Computed values

| Crystal | Space group | System | Method | Calculated energy gap [eV] |
|---|---|---|---|---|
| Sr2Mn4Si3Ge | Amm2 | at 4 GPa | GGA-PBEsol | 0.00 |